{"compound": "gas-phase dissociation TiCl3(OtBu) → TiCl3 + OtBu", "method": "PBE0-D3(BJ)//ωB97X-D3(BJ)", "remark": "not checked against measurements", "bond dissociation energy at 0 K [eV]": 4.10}
{"compound": "gas-phase dissociation MeNHNH2 → NHMe + NH2", "system": "parent molecule: methylhydrazine", "method": "ωB97M-V//ωB97X-D3(BJ)", "remark": "not checked against measurements", "bond dissociation energy at 0 K [eV]": 2.71}
{"compound": "the gas-phase dissociation TiCl(OH)3 → TiCl(OH)2 + OH", "method": "CCSD(T)//ωB97X-D3(BJ)", "remark": "not checked against measurements; some of this molecule's thresholds have a large triples correction", "bond dissociation energy at 0 K [eV]": 4.54}
{"compound": "gas-phase dissociation SiCl3(NHMe) → SiCl2(NHMe) + Cl", "method": "PBE0-D3(BJ)//ωB97X-D3(BJ)", "remark": "not checked against measurements", "bond dissociation energy at 0 K [eV]": 4.64}